Calculated properties

1. CsYIn2I4Br2 in P1, No. 1: PBEsol polycrystalline P-wave velocity 1.769 km/s, transverse wave speed cT in a polycrystalline solid 0.643 km/s, Debye temperature (elastic) 61.40 K
2. Ba2ZrPdO6 in Fm-3m, No. 225: LC-ωPBE polycrystalline P-wave velocity 6.903 km/s, transverse wave speed cT in a polycrystalline solid 3.996 km/s, Debye temperature (elastic) 556.1 K
3. TaNb4Mo in Cmmm: PBEsol polycrystalline P-wave velocity 4.859 km/s, transverse wave speed cT in a polycrystalline solid 1.863 km/s, Debye temperature (elastic) 244.1 K
4. B2 CsBr: PET-OMAD-S (machine-learned potential) polycrystalline P-wave velocity 2.434 km/s, transverse wave speed cT in a polycrystalline solid 1.398 km/s, Debye temperature (elastic) 137.4 K; vs experiment: longitudinal speed of sound = 2.464 km/s (CsCl structure, polycrystal, derived from elastic constants and density, VRH average), transverse speed of sound = 1.413 km/s (CsCl type, single crystal, 286 K, Hill average of single-crystal constants, ultrasonic pulse), Debye temperature = 149 K (CsCl structure, 298 K, from elastic constants, from room-temperature elastic constants)
5. Cu3Sc2InO6 in C2/m, No. 12: PBEsol (remark: doubtful: it relaxed to a cell whose proportions differ from the given one's by over 8%) polycrystalline P-wave velocity 6.109 km/s, transverse wave speed cT in a polycrystalline solid 2.767 km/s, Debye temperature (elastic) 395.0 K
6. TaNb3CN in Imm2: PBEsol polycrystalline P-wave velocity 5.822 km/s, transverse wave speed cT in a polycrystalline solid 2.931 km/s, Debye temperature (elastic) 409.2 K
7. Nb3ZnPt4 in I4/mmm, No. 139: HSE06 polycrystalline P-wave velocity 5.057 km/s, transverse wave speed cT in a polycrystalline solid 2.664 km/s, Debye temperature (elastic) 354.2 K
8. SnSi4C5 in Imm2, No. 44: PBEsol polycrystalline P-wave velocity 9.807 km/s, transverse wave speed cT in a polycrystalline solid 6.075 km/s, Debye temperature (elastic) 889.1 K